With vdW-DF-C09, we obtain for BaAuZn2Sn (I4mm) a formation enthalpy of -0.44 eV per atom. Calculations on SrS2 (Immm) with DFT (PBEsol) yield a formation enthalpy of -1.41 eV per atom. Calculations on IrPtGeSi (Pmc21) with hybrid DFT (HSE06) (remark: doubtful: it includes the strain energy of another functional's geometry) yield a formation enthalpy of -0.74 eV per atom. Calculations on ZrW (Fd-3m) with DFT (PBEsol) yield a formation enthalpy of 0.12 eV per atom. With DFT (r2SCAN), we obtain for MgCu2SiSTe3 (Cm) a formation enthalpy of -0.44 eV per atom. Calculations on Rh3MgIn2 (P-3m1) with MS1 yield a formation enthalpy of -0.56 eV per atom. Calculations on Ta2PtAl3 (R-3m) with r2SCAN+SOC yield a formation enthalpy of -0.67 eV per atom. Calculations on MgInAlO4 (Imma) with r2SCAN+D3(BJ) yield a formation enthalpy of -2.66 eV per atom.